Computed values

K2NaCl3 (space group P-3m1), Pb substituting for Na, 1 in 4 by revPBE (remark: doubtful: it includes the strain energy of another functional's geometry) => substitution energy 3.27 eV
As₃P (space group R3̄m, rhombohedral) by DFT (LDA) => volume 19.4 Å³ per atom
Ti3Sn (space group Cmcm) by DFT-PBEsol => energy of formation -0.36 eV per atom
HfTh₃Pd₁₂ (space group P3̄m1, trigonal) by DFT-r2SCAN => density 12.55 g/cm³, mean distance to the nearest neighbour 2.873 Å, lattice constant a 5.816 Å, lattice constant c 9.716 Å, mean distance from Th to its 12 nearest neighbours 2.946 Å, mean distance from Hf to its 12 nearest neighbours 2.910 Å
MnFeSSe (space group Pmm2, orthorhombic) by rVV10 (remark: doubtful) => lattice constant a 3.595 Å, lattice constant b 3.616 Å, lattice constant c 5.498 Å, density 5.154 g/cm³, mean distance to the nearest neighbour 2.264 Å, mean spacing of the layers 5.498 Å
Ti₃NbCN₃ (space group R3m, rhombohedral), O_N (site 2 of 3), 16.7% O by DFT-PBE => density of states within about 0.4 eV of the Fermi level 0.466 states/eV per atom
Mg2ZnO3 (space group P-3m1), neutral Zn vacancy, 24-atom cell by DFT-r2SCAN => mean outward shift of the defect site's first shell of neighbours 0.084 Å, largest shift of a host atom 0.101 Å
zinc-blende GaAs (space group F-43m) by PBE+D3(BJ) (remark: doubtful: it includes the strain energy of another functional's geometry) => energy of formation -0.31 eV per atom [experimental value: formation enthalpy -17 kcal/mol (298 K)]